{"formula": "monoclinic Be2N6Si3Zn", "sg": "C2", "xc": "DFT (r2SCAN)", "formation energy from the elements [eV per atom]": -1.2}
{"formula": "tetragonal Si5Ti2", "sg": "P4/mbm", "xc": "DFT (r2SCAN)", "formation energy from the elements [eV per atom]": -0.2}
{"formula": "orthorhombic C6CaFe3La2", "sg": "Amm2", "xc": "DFT (r2SCAN)", "formation energy from the elements [eV per atom]": -0.2}
{"formula": "Au3IrOF4", "sg": "P1", "xc": "DFT (r2SCAN)", "remark": "the magnetic order is undecided", "magnetic moment per atom [μ_B/atom]": 0.1}